Task: estimate the DFT-PBEsol result for LaSiGeTaO8 in I-4m2 (remark: doubtful).
Answer: directional harmonic mean hole mass ⟨1/m_h*⟩⁻¹ 0.986 m0

Task: estimate the DFT-PBE result for Ba3PbTi4O12 in I4mm, no. 107 (remark: doubtful).
Answer: directional harmonic mean hole mass ⟨1/m_h*⟩⁻¹ 1.373 m0

Task: estimate the DFT-PBE result for InGaScAlO6 in Cm, no. 8 (remark: doubtful).
Answer: directional harmonic mean hole mass ⟨1/m_h*⟩⁻¹ 4.612 m0

Q: What does GFN1-xTB (tight binding) give for an isolated sheet of Zr2PtSe2S4?
A: The directional harmonic mean hole mass ⟨1/m_h*⟩⁻¹ is 0.759 m0.

Q: What does DFT-r2SCAN give for Al4Ta3NbO16 in Immm, no. 71?
A: The directional harmonic mean hole mass ⟨1/m_h*⟩⁻¹ is 1.633 m0 and the mixing energy relative to AlNbO4 and AlTaO4 in the Cmmm structure is 0.047 meV atom⁻¹.

Task: estimate the DFT (LDA) result for Ga3Al2As2Sb3 in Cm, no. 8 (remark: doubtful: the gap is so narrow that the bands may be inverted).
Answer: directional harmonic mean hole mass ⟨1/m_h*⟩⁻¹ 0.067 m0

Task: estimate the DFT-PBE result for Y2Sc2HfZrO10 in Cm, no. 8.
Answer: directional harmonic mean hole mass ⟨1/m_h*⟩⁻¹ 1.768 m0 and mixing energy relative to Y4HfZrO10 and Sc4HfZrO10 in the Amm2 structure 14.54 meV atom⁻¹

Q: What does r2SCAN+D3(BJ) give for an isolated sheet of MgSn5O6 in Pmm2, no. 25 (2L)?
A: The directional harmonic mean hole mass ⟨1/m_h*⟩⁻¹ is 0.979 m0.

Task: estimate the LDA (VWN) result for a sheet of WS2 in P63/mmc (3 layers).
Answer: directional harmonic mean hole mass ⟨1/m_h*⟩⁻¹ 0.689 m0

Q: What does DFT-PBE give for Cd6S4TeSe in C222, no. 21?
A: The directional harmonic mean hole mass ⟨1/m_h*⟩⁻¹ is 0.220 m0, the shear modulus (VRH average) is 15.96 GPa, the Young's modulus E in the Hill approximation is 43.11 GPa, the ω_max(Γ) of the simulation cell is 260.9 1/cm, the mixing energy relative to Cd3S2Se and Cd3S2Te in the I-4m2 structure is 1.318 meV atom⁻¹ and the VRH Poisson's ratio is 0.350.

Q: What does rev-vdW-DF2 give for SnPtS2Se2 in P2/m, no. 10?
A: The directional harmonic mean hole mass ⟨1/m_h*⟩⁻¹ is 0.370 m0.

Q: What does BLYP give for Hf2GeN4 in Imma, no. 74?
A: The directional harmonic mean hole mass ⟨1/m_h*⟩⁻¹ is 0.585 m0.

Task: estimate the PBE+D3(BJ) result for Be4Te3Se in P-43m, no. 215.
Answer: directional harmonic mean hole mass ⟨1/m_h*⟩⁻¹ 0.291 m0

Q: What does rev-vdW-DF2 give for a sheet of InS in P63/mmc (2 layers)?
A: The directional harmonic mean hole mass ⟨1/m_h*⟩⁻¹ is 3.302 m0.

Q: What does r2SCAN+D3(BJ) give for an isolated sheet of BiSb3Se2Te4 in Cm, no. 8 (2L)?
A: The directional harmonic mean hole mass ⟨1/m_h*⟩⁻¹ is 0.498 m0.

Task: estimate the DFT-PBE result for Mg2Cd6S3Se5 in Cm.
Answer: directional harmonic mean hole mass ⟨1/m_h*⟩⁻¹ 0.344 m0